Calculated properties

zinc-blende ZnTe, pair made of a Cl-on-Te substitution and a Cl-on-Te substitution; hybrid DFT (HSE06); metastable transition level ε(+2/+1) measured from the VBM 1.59 eV; metastable transition level ε(+2/+1) measured down from the CBM 0.65 eV
monoclinic ZrO2 in P21/c, Ta on Zr's site next to interstitial O; hybrid DFT (HSE06); metastable transition level ε(0/-1) measured from the VBM 1.84 eV; metastable transition level ε(0/-1) measured down from the CBM 3.36 eV
zincite (ZnO), pair made of a Na-on-Zn substitution and a N-on-O substitution; DFT (r2SCAN) (remark: N_O–Na_Zn(+4) may not be converged); metastable transition level ε(+4/+3) measured from the VBM -0.24 eV
wurtzite GaN, pair made of a F-on-N substitution and a F-on-N substitution; hybrid DFT (HSE06); metastable transition level ε(+4/+3) measured from the VBM 1.50 eV; metastable transition level ε(+4/+3) measured down from the CBM 1.69 eV; metastable transition level ε(+3/+2) measured from the VBM 1.11 eV; metastable transition level ε(+3/+2) measured down from the CBM 2.09 eV; metastable transition level ε(+2/+1) measured from the VBM 2.81 eV; metastable transition level ε(+2/+1) measured down from the CBM 0.39 eV
monoclinic HfO2 in P21/c, La on Hf's site next to Sr on Hf's site; DFT (r2SCAN); metastable transition level ε(-2/-3) measured from the VBM 0.73 eV
diamond cubic Si in Fd-3m, pair made of a Te substitutional and a Bi substitutional; hybrid DFT (HSE06); metastable transition level ε(+3/+2) measured from the VBM 0.16 eV; metastable transition level ε(+3/+2) measured down from the CBM 0.98 eV; metastable transition level ε(+2/+1) measured from the VBM 0.05 eV; metastable transition level ε(+2/+1) measured down from the CBM 1.09 eV
cubic Sc2O3, pair made of a Zr-on-Sc substitution and a N-on-O substitution; DFT (r2SCAN); metastable transition level ε(+4/+3) measured from the VBM 0.07 eV; metastable transition level ε(0/-1) measured from the VBM 4.67 eV; metastable transition level ε(-1/-2) measured from the VBM 4.61 eV
4H-SiC, pair made of an interstitial F atom and an Al-on-Si substitution; DFT (r2SCAN); metastable transition level ε(0/-1) measured from the VBM 1.60 eV; metastable transition level ε(-1/-2) measured from the VBM 0.77 eV